Calculated properties

- β-Si3N4(0001) with 6.0 NH2 and 6.0 NH per nm², reaction N-SiBr3* + NH3 → N-SiBr2(NH2)* + HBr (co-reactant's ligand exchange; following N-H* + SiBr4 → N-SiBr3* + HBr; the grafted Si is bonded to one NH of the surface), 1.50 nm² cell: transition-state theory on HSE06-D3(BJ)//r2SCAN+rVV10 with a CCSD(T) cluster correction (remark: r2SCAN+rVV10 missed its lab check on barriers; the products lie above the transition state) log_10 k(300 °C) for barrier crossing by the adsorbed reactant (k in s⁻¹) 9.6
- α-cristobalite SiO2(101) with 4.9 single silanols per nm², reaction O-SiMe2(OMe)* + O3 → O-SiMe(OMe)(OOOMe)* (oxidant's insertion; following O-H* + SiMe2(OMe)2 → O-SiMe2(OMe)* + MeOH; the grafted Si is bonded to one O of the surface), 1.63 nm² cell: transition-state theory on r2SCAN+rVV10 (remark: not checked against measurements; a lower path may exist; one determinant describes ozone poorly) base-10 logarithm of the rate constant (s⁻¹) at 300 °C, with the adsorbed state as the initial state 3.4, base-10 logarithm of the rate constant (s⁻¹) at 400 °C, with the adsorbed state as the initial state 4.7